Simulation summary

ErZrNi intermetallic (space group Pnma), (001) surface plane, no spin; r2SCAN+rVV10; surface energy σ 1.8 J/m2
Lu3Zr2Bi3 intermetallic (space group P6_3/mcm); r2SCAN+rVV10; D_calc 11.03 g/cc; energy above the convex hull of competing phases 42 meV per atom; cohesive energy (E_coh) 4.83 eV/atom; N(EF) 0.40 per eV per atom